DFT results

cubic ordered In0.75Al1.25O3 (space group Ia-3d, #230), neutral vacant O site by DFT-r2SCAN -> ΔM_tot per vacancy 0.00 Bohr magnetons
cubic Ba2HfO6Sn (space group Fm-3m, #225), neutral vacant O site by r2SCAN+rVV10 -> ΔM_tot per vacancy 0.00 Bohr magnetons
Na4HgTe2 (space group P4/mmm), neutral Te vacancy by r2SCAN+rVV10 -> ΔM_tot per vacancy 0.00 Bohr magnetons
triclinic GaGe7N16Zn8 (space group P1, #1), neutral vacant N site by DFT-r2SCAN -> ΔM_tot per vacancy 0.00 Bohr magnetons